When Pd2GaPb3 (Fmm2) is calculated with optB88-vdW, the density of states within about 0.2 eV of the Fermi energy is 0.415 states/eV per atom.
When W5Al2C3 (R-3m) is calculated with rVV10+SOC, the density of states within about 0.2 eV of the Fermi energy is 0.661 states/eV per atom.
When NbZr2C2 (Immm) is calculated with HSE, the density of states within about 0.2 eV of the Fermi energy is 0.383 states/eV per atom, the shear modulus (VRH average) is 107.4 GPa, the Hill-averaged Young's modulus is 271.1 GPa, the polycrystalline Poisson's ratio ν (Hill average) is 0.262, the polycrystalline longitudinal elastic wave velocity vl is 6.978 km/s and the polycrystalline shear wave velocity is 3.964 km/s.
We ran r²SCAN on In2Al2NAs3 (Amm2) (+2.25% shear strain between [100] and [001]) (remark: doubtful: the average over energy may be far from the value at the Fermi level itself, and can even change the other way) and found that its density of states within about 0.2 eV of the Fermi energy is 0.099 states/eV per atom.